compound  symmetry  case  theory  result  measured
FeMo₂Ti  F-43m  -  r2SCAN meta-GGA  density 8.44 g/cm³; energy above competing phases 155 meV/atom; cohesive energy 5.16 eV/atom; states at Fermi level 0.61 per eV per atom  -
CoS₄Sc₂  Fd-3m  -  r2SCAN meta-GGA  density 3.23 g/cm³; energy above competing phases 30 meV/atom; cohesive energy 5.20 eV/atom  -
Mg4AgSb3  R3m  -  r2SCAN+rVV10  density 4.76 g/cm³; cohesive energy 2.72 eV/atom; states at Fermi level 0.037 per eV per atom  -
AsBF₆  P-1  -  r2SCAN+rVV10  density 2.86 g/cm³; energy above competing phases 13 meV/atom; cohesive energy 4.48 eV/atom  -
Bi2Fe2O5  P-1  -  r2SCAN+U+rVV10  density 8.27 g/cm³; energy above competing phases 77 meV/atom; states at Fermi level 0.05 per eV per atom  -
Mg2SnGeO6  R3  no spin  r2SCAN+U+rVV10  density 5.37 g/cm³  -
CuGe₃  Cmcm  -  r2SCAN meta-GGA  density 6.15 g/cm³; energy above competing phases 321 meV/atom; cohesive energy 3.56 eV/atom; states at Fermi level 0.20 per eV per atom  -
Ba₃MgTe₄  P2₁/m  -  r2SCAN meta-GGA  density 4.96 g/cm³; energy above competing phases 19 meV/atom; cohesive energy 3.95 eV/atom  -
As₂CaS₆Si  C2  -  r2SCAN+rVV10  density 2.66 g/cm³; energy above competing phases 22 meV/atom; cohesive energy 3.96 eV/atom  -
BeGa₂P₄Si  I-4  -  r2SCAN+rVV10  density 3.42 g/cm³; cohesive energy 4.10 eV/atom  -
ordered Sr₀.₅Ca₀.₅S  R-3m  -  r2SCAN meta-GGA  density 3.15 g/cm³; energy above competing phases 13 meV/atom; cohesive energy 4.90 eV/atom  -
AsFe₂GeIn₂O₁₀Th₄  P4mm  -  r2SCAN meta-GGA  density 7.93 g/cm³; cohesive energy 6.40 eV/atom; states at Fermi level 0.053 per eV per atom  -
CaMoNiO₆  P312  -  r2SCAN+U  density 4.46 g/cm³; energy above competing phases 169 meV/atom  -
GaRhSb₃Y  Cmce  -  r2SCAN+rVV10  density 7.50 g/cm³; energy above competing phases 198 meV/atom; cohesive energy 4.17 eV/atom; states at Fermi level 0.40 per eV per atom  -
BiNi₃O₆  Pc  -  r2SCAN+U+rVV10  density 7.74 g/cm³; energy above competing phases 100 meV/atom; states at Fermi level 0.21 per eV per atom  -
Cu₂GeO₅  P2₁/m  -  r2SCAN meta-GGA  density 4.80 g/cm³; energy above competing phases 146 meV/atom; cohesive energy 4.16 eV/atom; states at Fermi level 0.19 per eV per atom  -
VPt2Al3  R-3m  -  r2SCAN meta-GGA  density 9.13 g/cm³; energy above competing phases 75 meV/atom; cohesive energy 5.33 eV/atom; states at Fermi level 0.38 per eV per atom  -
MoSi₃  Pmma  -  r2SCAN meta-GGA  density 4.82 g/cm³; energy above competing phases 95 meV/atom; cohesive energy 5.17 eV/atom; states at Fermi level 0.19 per eV per atom  -
InGaO2  I4/mmm  -  r2SCAN meta-GGA  density 6.56 g/cm³; energy above competing phases 161 meV/atom; cohesive energy 4.26 eV/atom  -
O₆Ru₂Te  P4₂/mnm  -  r2SCAN meta-GGA  density 6.99 g/cm³; cohesive energy 4.61 eV/atom; states at Fermi level 0.293 per eV per atom  -
Cr2FeP3  Pnma  -  GGA-PBEsol  density 6.12 g/cm³; energy above competing phases 24 meV/atom; states at Fermi level 0.78 per eV per atom  -
CoO₃Pr  R-3c  -  r2SCAN+U  density 7.50 g/cm³; energy above competing phases -33 meV/atom  CoO3Pr (perovskite, Pnma): density = 7.575 g/cm³ (from unit-cell volume)
O₄RuV  I4₁md  -  r2SCAN+U  density 5.85 g/cm³; energy above competing phases 22 meV/atom; states at Fermi level 0.23 per eV per atom  -
κ-Al₂O₃  -  spin-restricted  r2SCAN meta-GGA  density 3.77 g/cm³; cohesive energy 6.42 eV/atom  Al2O3 (phase not stated): cohesive energy = 6.428 eV per atom; Al2O3 (κ, Pna21): density = 3.72 g/cm³